{"formula": "Pt segregated at the Σ5 (210)[001] symmetric tilt grain boundary in fcc Ir", "case": "solute at its minimum-energy site, area per solute 0.83 nm²", "xc": "r2SCAN", "d_min(Pt-Ir) at the Pt solute [Å]": 2.83, "net atomic charge of the Pt solute (Bader) [e]": -0.18, "site volume of the Pt solute from Voronoi tessellation [Å³]": 17.2}